{"compound": "Sr6ScGa(BO3)6", "space_group": "R-3", "system": "holes", "method": "HSE06 + SOC", "remark": "The holes are so heavy that they may hop rather than move in bands, which the calculation assumes", "Seebeck coefficient at 900 K (doping 1e+18 per cm³) [μV/K]": 876, "Seebeck coefficient at 900 K (doping 1e+19 per cm³) [μV/K]": 677, "Seebeck coefficient at 900 K (doping 1e+20 per cm³) [μV/K]": 479, "Seebeck coefficient at 900 K (doping 1e+21 per cm³) [μV/K]": 279}
{"compound": "TiAg3F7", "space_group": "R3m, No. 160", "system": "CB electrons", "method": "HSE06 + SOC", "Seebeck coefficient at 900 K (doping 1e+18 per cm³) [μV/K]": -592, "Seebeck coefficient at 900 K (doping 1e+19 per cm³) [μV/K]": -394, "Seebeck coefficient at 900 K (doping 1e+20 per cm³) [μV/K]": -205, "Seebeck coefficient at 900 K (doping 1e+21 per cm³) [μV/K]": -62}
{"compound": "Sn2Hg2Sr", "space_group": "C2/m, No. 12", "system": "CB electrons", "method": "r²SCAN + SOC", "remark": "The undoped crystal's own electrons and holes change the coefficient by 10 μV/K or more up to 10²¹ per cm³ at 300 K, up to 10²¹ at 600 K and up to 10²¹ at 900 K, and the second set's often at heavier doping and lower temperature too. Those values hang on the overlap, and on giving electrons and holes the same relaxation time. r2SCAN can close a real gap", "Seebeck coefficient at 900 K (doping 1e+18 per cm³) [μV/K]": -11, "Seebeck coefficient at 900 K (doping 1e+19 per cm³) [μV/K]": -11, "Seebeck coefficient at 900 K (doping 1e+20 per cm³) [μV/K]": -11, "Seebeck coefficient at 900 K (doping 1e+21 per cm³) [μV/K]": -12}
{"compound": "P2TeO6F2", "space_group": "P-3, No. 147", "system": "free holes", "method": "HSE06 + SOC", "Seebeck coefficient at 900 K (doping 1e+18 per cm³) [μV/K]": 771, "Seebeck coefficient at 900 K (doping 1e+19 per cm³) [μV/K]": 573, "Seebeck coefficient at 900 K (doping 1e+20 per cm³) [μV/K]": 375, "Seebeck coefficient at 900 K (doping 1e+21 per cm³) [μV/K]": 182}
{"compound": "La2BaO4", "space_group": "Fd-3m, No. 227", "system": "free holes", "method": "HSE06 + SOC", "Seebeck coefficient at 900 K (doping 1e+18 per cm³) [μV/K]": 835, "Seebeck coefficient at 900 K (doping 1e+19 per cm³) [μV/K]": 636, "Seebeck coefficient at 900 K (doping 1e+20 per cm³) [μV/K]": 438, "Seebeck coefficient at 900 K (doping 1e+21 per cm³) [μV/K]": 241}
{"compound": "ordered GaSb0.75As0.25", "space_group": "P-43m, No. 215", "system": "CB electrons", "method": "r²SCAN + SOC", "remark": "The undoped crystal's own electrons and holes change the coefficient by 10 μV/K or more up to 10¹⁹ per cm³ at 300 K, up to 10¹⁹ at 600 K and up to 10¹⁹ at 900 K, and the second set's often at heavier doping and lower temperature too. Those values hang on the overlap, and on giving electrons and holes the same relaxation time. r2SCAN can close a real gap. HSE06 gives these bands a gap of 0.27 eV", "Seebeck coefficient at 900 K (doping 1e+18 per cm³) [μV/K]": -12, "Seebeck coefficient at 900 K (doping 1e+19 per cm³) [μV/K]": -44, "Seebeck coefficient at 900 K (doping 1e+20 per cm³) [μV/K]": -91}
{"compound": "AgY2P2O", "space_group": "C2/m, No. 12", "system": "free holes", "method": "r²SCAN + SOC", "remark": "The undoped crystal's own electrons and holes change the coefficient by 10 μV/K or more up to 10¹⁹ per cm³ at 300 K, up to 10²⁰ at 600 K and up to 10²⁰ at 900 K, and the second set's often at heavier doping and lower temperature too. Those values, of which some even have their sign reversed, hang on the gap, and on giving electrons and holes the same relaxation time. r2SCAN usually makes a gap too narrow. HSE06 gives these bands a gap of 0.35 eV", "Seebeck coefficient at 900 K (doping 1e+18 per cm³) [μV/K]": 3, "Seebeck coefficient at 900 K (doping 1e+19 per cm³) [μV/K]": 20, "Seebeck coefficient at 900 K (doping 1e+20 per cm³) [μV/K]": 137, "Seebeck coefficient at 900 K (doping 1e+21 per cm³) [μV/K]": 91}
{"compound": "ordered Mg0.2Zn0.8O", "space_group": "P3m1, No. 156", "system": "CB electrons", "method": "r²SCAN + SOC", "Seebeck coefficient at 900 K (doping 1e+18 per cm³) [μV/K]": -454, "Seebeck coefficient at 900 K (doping 1e+19 per cm³) [μV/K]": -258, "Seebeck coefficient at 900 K (doping 1e+20 per cm³) [μV/K]": -88}